Simulation summary

Calculations on Ga2NP [R3m] with MACE-MPA-0 (machine-learned potential) yield a formation enthalpy of -0.22 eV atom⁻¹.